Simulation summary

According to r2SCAN meta-GGA, the point defect F_{O} (2-fold site) in MgMoO4 (magnesium molybdate) (#15) (sublattice concentration 1/24) has a net spin moment of the cell of 1 μB and a largest spin moment on one atom of 0.494 μB.
At the BEEF-vdW level, a neutral Sr vacancy in SrRhGe3 (I4mm) (25-atom cell, from the pure elements) (remark: doubtful: it includes the strain energy of another functional's geometry) shows a formation energy of 3.36 eV.
At the r2SCAN meta-GGA level, the (10-10) surface of Rh2Au3Zn4 (#164) (d_slab = 14.8 Å) shows a surface energy of 1.53 J/m².
At the DFT (PBEsol) level, PbSn4SeTe4 (#139) shows a bulk modulus of 48 GPa.
At the r2SCAN+SOC level, the (110) surface of BaMg3 (#225) (d_slab = 11.0 Å) shows a work function of 2.40 eV.
According to PET-OMat-S (machine-learned potential), Au3AgIn5 (#119) has a volume of 24.1 Å³ per atom.
At the DFT (PBEsol) level, MnB (Cmcm) shows a formation energy of -0.55 eV per atom. Experiment gives MnB (Pnma) a formation enthalpy of -75.3 kJ/mol (298 K).
According to r2SCAN meta-GGA, the neutral point defect v_{Pd} (next to 8 Pd and 4 Zn) in TaPd6Zn (#123) (cell size N_atoms = 32) has a density of states within about 0.4 eV of the Fermi level of 0.408 states/eV per atom.